Simulation summary

1. CdBeSSe (Pmn21), +0.8% biaxial strain in the (001) plane: r2SCAN strain energy 1.132 meV per atom, avg. in-plane stress (+ = tension) 1.072 GPa
2. InAl2GaP2Sb2 (Pm): MS0 formation enthalpy -0.32 eV/atom
3. cubic Ba2ZrSnO6 (Fm-3m, #225): LDA frequency of the highest optical mode at Γ in the computed cell 793.9 cm^-1
4. trigonal CdZn3Se4 (P3m1, #156), with the lattice vectors of CdZn3S4: r2SCAN mean NN distance 2.363 Å, average nearest-neighbor distance at the 4-coordinate Se site 2.391 Å
5. CaSc2O4 (Fd-3m): PET-MAD-S 1.6 (machine-learned potential) vL (polycrystal) 7.772 km s⁻¹, transverse elastic wave velocity in the polycrystal 3.945 km s⁻¹, Debye temperature ΘD from the average sound velocity 555.7 K
6. orthorhombic LaNi2BiC (Cmcm, #63): HSE06 V/N 17.9 Å³/atom
7. tetragonal La2GeMoO8 (I-4, #82): r2SCAN V/N 13.7 Å³/atom
8. PbCl4 (I-42m): sX-LDA (remark: without LO-TO splitting) maximum zone-center phonon frequency (no LO-TO splitting) 347 cm^-1
9. rhombohedral Mg7S2Se3Te2 (R3m, #160), under biaxial strain of +2% in the (0001) plane: PBEsol theoretical bandgap 1.40 eV
10. Al2PAs (R3m), +1.5% biaxial strain in the (0001) plane: PBEsol on HSE06 bands with spin–orbit coupling (remark: doubtful) hole mobility μh at room temperature (averaged over directions) 160.6 cm²/(V s), average μh in the strain plane at room temperature 136.9 cm²/(V s), out-of-plane hole mobility at room temperature (normal to the strain plane) 208.2 cm²/(V s)
11. tetragonal Y2AgAl7 (P-4m2, #115): PET-MAD-S 1.6 (machine-learned potential) (remark: without LO-TO splitting) maximum zone-center phonon frequency (no LO-TO splitting) 437 cm^-1
12. monoclinic CaN2Cl2 (C2/m, #12): HSE06+D3 (remark: without LO-TO splitting) maximum zone-center phonon frequency (no LO-TO splitting) 2553 cm^-1
13. cubic VPt3 (Pm-3m, #221), -3% strain applied along the [001] axis: HSE06 (remark: without LO-TO splitting) maximum zone-center phonon frequency (no LO-TO splitting) 213 cm^-1
14. La2LuZr3Ga4 (C222): OFR2 (remark: doubtful: it includes the strain energy of another functional's geometry) mixing enthalpy with respect to I4/mmm LaLu2Ga2 and I4/mmm LaZr2Ga2 19.08 meV per atom
15. KTaF6 (P42/mcm): GW (G0W0@HSE06) theoretical bandgap 11.67 eV
16. TaMo6 (R-3m), +2% biaxial strain in the (0001) plane, other dimensions held: r2SCAN mean NN distance 2.721 Å, shortest Ta–neighbor distance in the first coordination shell 2.771 Å, longest center-to-vertex distance in the Ta coordination polyhedron 2.803 Å